chlorargyrite (AgCl)
functional: r²SCAN+rVV10
net spin moment: 0.00 μB/atom